At the PBEsol level, tetragonal ordered In₀.₅Ga₀.₅S [I4/mcm, tetragonal] shows a formation enthalpy of -0.60 eV per atom.

At the r2SCAN level, Ga2Te2S [Cc] shows a direction-averaged optical dielectric constant of 6.695 and a directionally averaged long-wavelength refractive index of 2.587.